First-principles data

We ran r2SCAN shifted to the HSE06 gap on NaLiHfO3 (sodium lithium hafnium oxide) (C2/c) and found that its refractive index (589 nm, nearly ⊥ bc plane) is 1.84, its refractive index along the b axis at 589 nm is 1.85 and its refractive index n for 589 nm light polarised at 9° to the c axis is 1.90.